Computed values

Crystal  Case  Functional  Remark  IR intensity per cell with the field normal to the surface [km/mol]
OH-terminated amorphous SiO2 (4.1 OH nm⁻²)  band of the symmetric C-H stretch of CH3 bonded to C (mixed with the antisymmetric C-H stretch of CH2 bonded to C and N; the higher in wavenumber of 2 such; one mode per cell) at the reacting site before the step (O)2Hf(NEtMe)2* + H2O → (O)2Hf(NEtMe)(OH)* + HNEtMe (earlier: Hf(NEtMe)4 binds at O-H and loses NEtMe as HNEtMe, then the grafted group loses NEtMe as HNEtMe to another O-H), lateral cell size 1.5 nm²  rev-vdW-DF2  not checked against measurements; one small patch, and a learned potential made the glass  0.1